Calculated properties

Within LAK on r2SCAN geometries, β-Ga2O3 (space group C2/m) doped with 6.3×10²⁰ cm⁻³ Ti substituting for 1.67% of the Ga (periodic supercell, dopant charge state q = 0, site next to 6 O, undoped r2SCAN cell parameters, SOC not included) (remark: the same calculation in HSE06 missed its lab check; dopant states pin the Fermi level, so the carrier count is an estimate) is found to have an optical effective mass along a of the undoped host in the rigid-band approximation at the same electron concentration of 0.293 m_e, an optical (conductivity) effective mass of electrons in the b direction (undoped host, RBA, same carrier density) of 0.295 m_e and an optical mass m*_opt normal to the ab plane (undoped host, rigid bands, same electron concentration) of 0.285 m_e.